Simulation summary

Q: What does r2SCAN + spin-orbit coupling give for Sc3YO6 in Ia-3?
A: The VB spin splitting is 0.00 meV, the linear-in-k valence-band spin-splitting parameter is 0.00 eV Å, the conduction-band spin splitting Δc is 0.00 meV and the spin-splitting parameter α of the conduction band is 0.00 eV Å.

Task: estimate the r2SCAN + spin-orbit coupling result for HfCa3Si2O9 in P21/c.
Answer: VB spin splitting 0.00 meV, linear-in-k valence-band spin-splitting parameter 0.00 eV Å, conduction-band spin splitting Δc 0.00 meV and spin-splitting parameter α of the conduction band 0.00 eV Å

Q: What does r2SCAN + spin-orbit coupling give for Sn2PbCs2S4 in C2/m?
A: The VB spin splitting is 0.00 meV, the linear-in-k valence-band spin-splitting parameter is 0.00 eV Å, the conduction-band spin splitting Δc is 0.00 meV and the spin-splitting parameter α of the conduction band is 0.00 eV Å.

Task: estimate the r2SCAN + spin-orbit coupling result for C10H13ClN6O3 in P-1.
Answer: VB spin splitting 0.00 meV, linear-in-k valence-band spin-splitting parameter 0.00 eV Å, conduction-band spin splitting Δc 0.00 meV and spin-splitting parameter α of the conduction band 0.00 eV Å

Q: What does r2SCAN + spin-orbit coupling give for SrCa2AsCl3 in P4/mmm?
A: The VB spin splitting is 0.00 meV, the linear-in-k valence-band spin-splitting parameter is 0.00 eV Å, the conduction-band spin splitting Δc is 0.00 meV and the spin-splitting parameter α of the conduction band is 0.00 eV Å.

Task: estimate the r2SCAN + spin-orbit coupling result for cristobalite-type boron orthophosphate in I-4.
Answer: VB spin splitting 0.00 meV and conduction-band spin splitting Δc 0.00 meV

Q: What does r2SCAN + spin-orbit coupling give for C10H6ClNO in P21/c?
A: The VB spin splitting is 0.00 meV, the linear-in-k valence-band spin-splitting parameter is 0.00 eV Å, the conduction-band spin splitting Δc is 0.00 meV and the spin-splitting parameter α of the conduction band is 0.00 eV Å.

Task: estimate the r2SCAN + spin-orbit coupling result for AgBaAsS3 in C2/m.
Answer: VB spin splitting 0.00 meV, linear-in-k valence-band spin-splitting parameter 0.00 eV Å, conduction-band spin splitting Δc 0.00 meV and spin-splitting parameter α of the conduction band 0.00 eV Å

Task: estimate the r2SCAN + spin-orbit coupling result for Na2SrThF8 in I-4m2.
Answer: VB spin splitting 0.00 meV and conduction-band spin splitting Δc 0.00 meV

Task: estimate the r2SCAN + spin-orbit coupling result for MnCa2LiH6 in Fm-3m.
Answer: VB spin splitting 0.00 meV, linear-in-k valence-band spin-splitting parameter 0.00 eV Å, conduction-band spin splitting Δc 0.00 meV and spin-splitting parameter α of the conduction band 0.00 eV Å

Q: What does r2SCAN + spin-orbit coupling give for Ti3Sr2O8 in C2/m?
A: The VB spin splitting is 0.00 meV, the linear-in-k valence-band spin-splitting parameter is 0.00 eV Å, the conduction-band spin splitting Δc is 0.00 meV and the spin-splitting parameter α of the conduction band is 0.00 eV Å.

Q: What does r2SCAN + spin-orbit coupling give for RbCeBr5 in C2/c?
A: The VB spin splitting is 0.00 meV, the linear-in-k valence-band spin-splitting parameter is 0.00 eV Å, the conduction-band spin splitting Δc is 0.00 meV and the spin-splitting parameter α of the conduction band is 0.00 eV Å.

Task: estimate the r2SCAN + spin-orbit coupling result for CuBaTeF in P4/nmm.
Answer: VB spin splitting 0.00 meV, linear-in-k valence-band spin-splitting parameter 0.00 eV Å, conduction-band spin splitting Δc 0.00 meV and spin-splitting parameter α of the conduction band 0.00 eV Å

Q: What does r2SCAN + spin-orbit coupling give for ZrKRbO3 in C2/c?
A: The VB spin splitting is 0.00 meV, the linear-in-k valence-band spin-splitting parameter is 0.00 eV Å, the conduction-band spin splitting Δc is 0.00 meV and the spin-splitting parameter α of the conduction band is 0.00 eV Å.

Task: estimate the r2SCAN + spin-orbit coupling result for yttrium monoaluminate in R-3c.
Answer: VB spin splitting 0.00 meV, linear-in-k valence-band spin-splitting parameter 0.00 eV Å, conduction-band spin splitting Δc 0.00 meV and spin-splitting parameter α of the conduction band 0.00 eV Å

Task: estimate the r2SCAN + spin-orbit coupling result for Li6NI3 in I4/m.
Answer: VB spin splitting 0.00 meV, linear-in-k valence-band spin-splitting parameter 0.00 eV Å, conduction-band spin splitting Δc 0.00 meV and spin-splitting parameter α of the conduction band 0.00 eV Å

Task: estimate the r2SCAN + spin-orbit coupling result for LiIO2F2 in Cmcm.
Answer: VB spin splitting 0.00 meV, linear-in-k valence-band spin-splitting parameter 0.00 eV Å, conduction-band spin splitting Δc 0.00 meV and spin-splitting parameter α of the conduction band 0.00 eV Å

Q: What does r2SCAN + spin-orbit coupling give for NbTa2Na3N6 in C2/m?
A: The VB spin splitting is 0.00 meV, the linear-in-k valence-band spin-splitting parameter is 0.00 eV Å, the conduction-band spin splitting Δc is 0.00 meV and the spin-splitting parameter α of the conduction band is 0.00 eV Å.

Task: estimate the r2SCAN + spin-orbit coupling result for Y2TlF7 in Cmmm.
Answer: VB spin splitting 0.00 meV, linear-in-k valence-band spin-splitting parameter 0.00 eV Å, conduction-band spin splitting Δc 0.00 meV and spin-splitting parameter α of the conduction band 0.00 eV Å

Q: What does r2SCAN + spin-orbit coupling give for CeSrLi2F8 in I-4?
A: The VB spin splitting is 18 meV and the conduction-band spin splitting Δc is 10 meV.

Q: What does r2SCAN + spin-orbit coupling give for C12H6O4S2 in P21/c?
A: The VB spin splitting is 0.00 meV, the linear-in-k valence-band spin-splitting parameter is 0.00 eV Å, the conduction-band spin splitting Δc is 0.00 meV and the spin-splitting parameter α of the conduction band is 0.00 eV Å.

Q: What does r2SCAN + spin-orbit coupling give for NaBiO2 in C2/c?
A: The VB spin splitting is 0.00 meV, the linear-in-k valence-band spin-splitting parameter is 0.00 eV Å, the conduction-band spin splitting Δc is 0.00 meV and the spin-splitting parameter α of the conduction band is 0.00 eV Å.

Task: estimate the r2SCAN + spin-orbit coupling result for AuY3O6 in P-1.
Answer: VB spin splitting 0.00 meV, linear-in-k valence-band spin-splitting parameter 0.00 eV Å, conduction-band spin splitting Δc 0.00 meV and spin-splitting parameter α of the conduction band 0.00 eV Å

Task: estimate the r2SCAN + spin-orbit coupling result for PdNa2S2 in Immm.
Answer: VB spin splitting 0.00 meV, linear-in-k valence-band spin-splitting parameter 0.00 eV Å, conduction-band spin splitting Δc 0.00 meV and spin-splitting parameter α of the conduction band 0.00 eV Å

Task: estimate the r2SCAN + spin-orbit coupling result for SnSr2S4 in P21/c.
Answer: VB spin splitting 0.00 meV, linear-in-k valence-band spin-splitting parameter 0.00 eV Å, conduction-band spin splitting Δc 0.00 meV and spin-splitting parameter α of the conduction band 0.00 eV Å

Q: What does r2SCAN + spin-orbit coupling give for ScSO4Cl in P4/nmm?
A: The VB spin splitting is 0.00 meV, the linear-in-k valence-band spin-splitting parameter is 0.00 eV Å, the conduction-band spin splitting Δc is 0.00 meV and the spin-splitting parameter α of the conduction band is 0.00 eV Å.

Task: estimate the r2SCAN + spin-orbit coupling result for HgReO4 in P21/c.
Answer: VB spin splitting 0.00 meV, linear-in-k valence-band spin-splitting parameter 0.00 eV Å, conduction-band spin splitting Δc 0.00 meV and spin-splitting parameter α of the conduction band 0.00 eV Å

Task: estimate the r2SCAN + spin-orbit coupling result for HgSr2SbAs in Cmc21.
Answer: VB spin splitting 13 meV, linear-in-k valence-band spin-splitting parameter 0.89 eV Å, conduction-band spin splitting Δc 27 meV and spin-splitting parameter α of the conduction band 1.0 eV Å

Q: What does r2SCAN + spin-orbit coupling give for C12H8F6O3 in P-1?
A: The VB spin splitting is 0.00 meV, the linear-in-k valence-band spin-splitting parameter is 0.00 eV Å, the conduction-band spin splitting Δc is 0.00 meV and the spin-splitting parameter α of the conduction band is 0.00 eV Å.

Q: What does r2SCAN + spin-orbit coupling give for RbTlCaBr4 in I4mm?
A: The VB spin splitting is 2 meV, the conduction-band spin splitting Δc is 62 meV and the spin-splitting parameter α of the conduction band is 0.33 eV Å.

Task: estimate the r2SCAN + spin-orbit coupling result for Cu2SrBaS2F2 in P4mm.
Answer: VB spin splitting 0.00 meV and conduction-band spin splitting Δc 0.00 meV

Q: What does r2SCAN + spin-orbit coupling give for PbGa2Br4 in Cmmm?
A: The VB spin splitting is 0.00 meV, the linear-in-k valence-band spin-splitting parameter is 0.00 eV Å, the conduction-band spin splitting Δc is 0.00 meV and the spin-splitting parameter α of the conduction band is 0.00 eV Å.